First-principles data

Compound & Symmetry & Case & Theory & Remark & Result \\
\hline
cubic Y2O3 & Ia-3 & Zn-for-Y substitution, charge +2, spin 3/2, on the Y site with 6 O at a mean 2.28 Å, about C3 symmetry, nucleus: O with 3 Y at 2.30 to 2.39 Å, with the most spin, mean of 3 alike & r²SCAN on HSE06 geometries & a lower, rearranged state exists; the ground state is unsure & ¹⁷O NQCC -13.6 MHz; Voronoi spin population of the atom 0.743 electrons \\
the reaction HCOOH* → HCO* + OH* on Ru(10-15) precovered with 1.8 acac per nm² & - & 1.69 nm² cell, acac: acetylacetonate & optB88-vdW//rev-vdW-DF2 & the same calculation in rev-vdW-DF2 missed its lab check on clean surfaces' barriers & activation energy from the adsorbed reactant 0.43 eV; reverse reaction barrier with respect to separately adsorbed products 1.38 eV \\
HfZrO4 & Pc & Ta on Hf's site next to a vacancy of O, polar orthorhombic phase, Hf and Zr in alternate (001) planes, charge +1, on the O site with 2 Hf at 2.13 to 2.25 Å and 2 Zr at 2.13 to 2.26 Å & DFT (r2SCAN) & such values missed their lab check, which had only other elements & initial-state Zr 3d core-level binding energy shift relative to the pristine crystal for an atom 2.6 Å from the defect center 0.02 eV; initial-state Zr 3d core-level binding energy shift relative to the pristine crystal for an atom 2.7 Å from the defect center -0.10 eV \\
MoN & Pnma & Au diffusion via vacancies, on Mo's site, paired with a vacancy of Mo, axes b < c < a, rich limits set by the pure elements or spontaneous vacancies, ignoring other compounds & DFT (r2SCAN) & this method missed its lab check; the perfect host can distort, which makes this less sure; a structure wasn't relaxed in its final electronic state; diffusion in real samples may be far faster & Q with thermal equilibrium vacancies (Mo-rich limit) 3.10 eV; Q with thermal equilibrium vacancies (N-rich limit) 2.08 eV \\